Computed values

Task: estimate the DFT (PBEsol) result for MgSnSe2 (Pm).
Answer: m_h* (harmonic average over directions) 0.550 m₀

Q: What does EAM (force field) give for AgAlCuPt (P4/mmm) (1 + 1 superlattice)?
A: The elastic constant C44 is 66.42 GPa, the polycrystalline Poisson's ratio ν (Hill average) is 0.332, the polycrystalline longitudinal elastic wave velocity v_l is 4.286 km s⁻¹, the v_t (polycrystal) is 2.150 km s⁻¹ and the Debye temperature Θ_D from the average sound velocity is 292.7 K.

Task: estimate the DFT (PBE) result for ClF₂La₂Sb (P4mm).
Answer: a-axis lattice constant 4.365 Å, length of lattice vector c 7.121 Å, theoretical density 5.789 g/cm^3, average nearest-neighbor distance ⟨d_NN⟩ 2.754 Å and average distance d_avg from Cl to the 9 nearest atoms 3.143 Å

Task: estimate the DFT (PBEsol) result for AlGaAs2 (P3m1) (2 + 2 superlattice).
Answer: cell volume per atom 23 Å³/atom

Task: estimate the DFT (PBEsol) result for Hf₂KLaO₆ (Pmm2).
Answer: ΔH_f -3.4 eV atom⁻¹

Task: estimate the DFT (PBE) result for CdPb₃S₄ (R3̄m).
Answer: cell volume per atom 26 Å³/atom

Q: What does HSE06@PBE give for an atomically thin sheet of tungsten(IV) sulfide (two layers, parallel, S over S)?
A: The CBM depth below vacuum is 3.5 eV.

Task: estimate the DFT (PBEsol) result for AlAs₂GaIn₂P₂ (Pmm2) (2 + 2 superlattice).
Answer: average distance d_avg from Ga to the 4 nearest atoms 2.432 Å

Q: What does r2SCAN meta-GGA give for an atomically thin sheet of niobium(IV) sulfide (two layers, parallel, S over S)?
A: The electronic density of states near the Fermi level (within about 0.2 eV) is 0.618 states/eV per atom.

Q: What does DFT (PBEsol) give for wurtzite gallium monoarsenide?
A: The elastic constant C44 is 33.21 GPa.

Q: What does PET-OMat-S (machine-learned potential) give for Pb₂S₂SeSn₂Te (Pm) (2 + 2 superlattice)?
A: The ΔH_f is -0.4 eV atom⁻¹.

Task: estimate the DFT (PBE) result for AgCsO (Cmcm).
Answer: m_h* (harmonic average over directions) 0.776 m₀

Q: What does PET-MAD-S 1.6 (machine-learned potential) give for GePt₂Si (Pmc2₁)?
A: The ΔH_f is -0.6 eV atom⁻¹.

Task: estimate the r2SCAN+D4 result for In4N2SbAs (Pmm2) (2 + 2 superlattice).
Answer: electronic density of states near the Fermi level (within about 0.4 eV) 0.223 states/eV per atom

Task: estimate the rVV10 result for GeSSeSn (Pm).
Answer: ΔH_f -0.4 eV atom⁻¹

Q: What does DFT-LDA give for Ni3SeS (R3) (1 + 1 superlattice)?
A: The electronic density of states near the Fermi level (within about 0.4 eV) is 0.434 states/eV per atom.